First-principles data

GW (G0W0 from r²SCAN) predicts that GaAg₂NaCl₆ in R3, no. 146 (at the lattice parameters of NaAg₂InCl₆) has a calculated band gap of 4.21 eV.
LDA predicts that AgRhRu₂ in Pmmm, no. 47 has a calculated band gap of 0.00 eV.
Experiment gives SnO2 (P42/mnm) a band gap of 3.6 eV (n-type). r²SCANh predicts that cassiterite (SnO₂) has a calculated band gap of 2.63 eV.
HSE06 predicts that MoW₂Ta₃ in P3m1, no. 156 has a calculated band gap of 0.00 eV.